According to DFT (r2SCAN), Rb2S5 (P212121) has a refractive indices for light polarised (along a) of 2.067, a refractive indices for light polarised (along b) of 1.928 and a refractive indices for light polarised (along c) of 1.954.
According to DFT (r2SCAN), BaTa6O16 (No. 38) has a refractive indices for light polarised (along a) of 2.401, a refractive indices for light polarised (along b) of 2.126 and a refractive indices for light polarised (along c) of 2.196.
At the DFT (r2SCAN) level, BaYMgNbO6 (No. 1) shows a refractive indices for light polarised (at θ = 35° from z and φ = 96° from x) of 2.050, a refractive indices for light polarised (at θ = 57° from z and φ = −104° from x) of 2.077 and a refractive indices for light polarised (at θ = 81° from z and φ = −8° from x) of 2.103.
According to DFT (r2SCAN), KCa4(BO3)3 (No. 40) has a refractive indices for light polarised (along a) of 1.721, a refractive indices for light polarised (along b) of 1.715 and a refractive indices for light polarised (along c) of 1.753.